Formula & System & Functional & Remark & Core-level Pt 4f7/2 binding energy (from the Fermi level, calibrated to one measured line) [eV] & Core-level Pt 4f7/2 binding-energy shift (relative to the substrate's own line) [eV] \\
\hline
pristine platinum (111) substrate & surface Pt atom (bonded to 9 Pt, and to Ru of the adsorbate; 0.2 Å above the adsorbate-free surface's top heavy atom) beside the adsorbed product of the step RuCp2 → C10H9Ru* + H* (RuCp2 dissociates at a C-H bond of a ring), areal coverage of 0.94 per square nanometer & PBEsol ΔSCF on r2SCAN+rVV10 geometries & its lab check passed, but had no case like this; the program warned about the relaxation's electronic state; the product may have lower forms & 70.84 & -0.23 \\